Simulation summary

Formula & Case & Method & Remark & Result \\
\hline
Co$_{71}$Ta$_{18}$Si$_{11}$ glass & - & r2SCAN & a learned potential made the glass; this method failed its lab check & vibrational thermal conductivity at 300 K 0.64 W/(m K) \\
La$_{0.1818}$Si$_{0.1818}$O$_{0.6364}$ glass & Hf incorporated on the La site (HfLa), mean over sites & HSE06 & this method missed its lab check; a learned potential made the glass & vertical level above valence band (charge 0 to +1) 2.78 eV; vertical level below conduction band (charge 0 to +1) 3.06 eV; vertical level above valence band (charge -1 to 0) 1.73 eV; vertical level below conduction band (charge -1 to 0) 4.10 eV \\